DFT results

M'-LuTaO4 (P2/c) / PET-OMAD-S (machine-learned potential) / shear modulus (Hill average): 54.35 GPa / Young's modulus (Hill average): 142.1 GPa / energy relative to the C2/c structure: -22.45 meV/atom / Poisson's ratio (Hill average): 0.307 / longitudinal speed of sound in a polycrystal: 4.573 km/s / transverse speed of sound in a polycrystal: 2.414 km/s
AcSBr (#129) / GGA-PBEsol / static dielectric constant: 12.3
CdP2 (Pna21) / r2SCAN50 / computed band gap: 4.27 eV; vs observed: CdP2 (phase not stated): band gap 2.02 eV
V4Ni (C2/m) / HSE / lowest optical phonon at the zone centre (negative if imaginary): 117.9 cm⁻¹